Calculated properties

r²SCAN predicts that an O atom (neighbours Ga at 1.85 Å (which has 5 O), In at 2.18 Å (6 O), In at 2.27 Å (6 O), In at 2.45 Å (4 O); 2.81 Å from the defect) at interstitial H (charge -1; as H on metal; nearest metals In at 1.8 Å, Zn at 2.0 Å, Ga at 2.9 Å, Ga at 3.0 Å and Ga at 3.2 Å) in amorphous InGaZnO4 (remark: such values missed their lab check; a learned potential made the glass; usually not the lowest form at this charge; includes a lasting rearrangement of the glass) has a ¹⁷O quadrupole coupling constant (C_Q) of -2.93 MHz and an electric-field-gradient (EFG) asymmetry η of 0.44.
HSE predicts that interstitial O next to interstitial O in bixbyite In2O3 (Ia-3) (in its lowest form at each charge) (remark: not checked against measurements) has a (0/2−) transition level above the valence band of 2.41 eV, a pressure coefficient of the (0/-2) transition level relative to the valence band maximum of 6 meV/GPa and a pressure coefficient of EC − ε(0/-2) of 31 meV/GPa.
r2SCAN+rVV10 predicts that lone nickel atom on a free-standing one-layer 1H-WS2 membrane with a top-side S vacancy dimer (remark: not checked against measurements) has an energy barrier for penetration through the sheet from above, measured from the landing site of 3.70 eV and an activation energy for passing through the sheet from below, starting from the landing site of 2.54 eV.
transition-state theory on rev-vdW-DF2//r2SCAN+rVV10 predicts that the reaction [C4H10O3P]H* + Hf(NMe2)4 → [C4H10O3P]Hf(NMe2)3* + HNMe2 (Hf(NMe2)4 = tetrakis(dimethylamido)hafnium) at a full inhibitor layer of butylphosphonic acid (bound by BuPO3H2 → PC4H10O3* + ½ H2; 5.4 per nm²), less one molecule per cell, on W(110) (clean surface) (at a gas pressure of 10 Pa, in a 1.48 nm² simulation cell) (remark: not checked against measurements; a chelated product may be lower; a product has no bond to the surface, and might desorb; the reference layer relaxed to a lower form; with estimated vibrations) has a decadic logarithm of the reverse reaction rate constant, k in s⁻¹, at 250 °C of 10.9.
optB88-vdW//r2SCAN+rVV10 gives Mo(CO)6 adsorbed on amorphous Si3N4 with 4.3 F and 4.3 NH per nm² (1.16 nm² cell) (remark: not checked against measurements; one patch of a glass that a learned potential made; the slab has a lower form) a molecular adsorption energy (negative if bound) of -0.72 eV.
r2SCAN+rVV10 gives AsEt3 adsorbed on bare Cu(111) (non-dissociative adsorption, θ = 0.67 nm⁻²) a shortest As(adsorbate)-Cu(surface) bond length of 2.36 Å and a largest change in As-C bond length on adsorption of -0.015 Å.
PBEsol + harmonic transition-state theory on rescaled r2SCAN geometries and vibrations gives I migration by the interstitial mechanism in CuAl2 (I4/mcm) (on the way I takes a site of Al and pushes that atom out, in the fastest direction, along [001], under 1 bar each of HI and H2, as if the solution stayed dilute and no compound formed) (remark: not checked against measurements; the small cell strains the interstitial, raising its energy; the small cell strains the saddle, raising its energy; the whole cell distorts at a saddle, so it may depend much on the cell's size; one saddle of the network is mostly a move of host atoms, with an assumed prefactor) a log10 P (permeability in atoms/m/s, T = 100 °C) of -47.3, a log10 P (permeability in atoms/m/s, T = 400 °C) of -18.5 and a log10 P (permeability in atoms/m/s, T = 800 °C) of -5.1.
CCSD(T)//ωB97X-D3(BJ) gives the gas-phase ion-pair formation e⁻ + BS → B⁺ + S⁻ + e⁻ (remark: not checked against measurements) a thermodynamic threshold energy at 0 K of 11.84 eV.
ωB97M-V/C-PCM//B3LYP-D4 predicts that the wet-etch step in which HF and H3O⁺ in water jointly break the Ti-O bond of the TiO2 cluster model Ti(OH)3-OTi(OH)3 (pathway with the new ligand coordinating to the metal first, 3 additional explicit waters, preformed etchant complex at 1 mol/L) (remark: this method missed its lab check; the change with temperature is unreliable; the metal has fewer neighbors than in many solids, so may react far more easily than its film; the metal may hold too few waters; ωB97M-V's barriers on metals are below measured ones; forms with a further bridge, which can be much lower, were left out) has a log10 of the Eyring rate constant per bond (s⁻¹) at 80 °C and 1 M preassociated etchant of 4.3.
PBEsol on HSE06 geometries predicts that F on O's site next to interstitial H in monoclinic ZrO2 (P21/c) (charge +1, spin 1/2, on the O site with 3 Zr at a mean 2.09 Å, about C1 symmetry, nucleus: F with 3 Zr at 2.21 to 2.29 Å, 1 H at 2.31 Å and 1 O at 2.49 Å, part of the defect, 2.23 Å from the atom with the most spin) (remark: this charge is never the stable one) has a Voronoi spin population of the atom of 0.008 electrons.
rev-vdW-DF2 gives *CH3N(CH)CH2CH(CH3)O → *CH3N(C)CH2CH(CH3)O + *H over Ni(111) (remark: this method missed its lab check) an Ea from the adsorbed reactant of 0.09 eV.
HSE predicts that nickel atom replacing tellurium in a free-standing 2H-MoTe2 monolayer (remark: a hybrid suits the metal reservoir poorly; not checked against measurements) has a formation energy when neutral (from fcc Ni and solid Te) of 2.69 eV.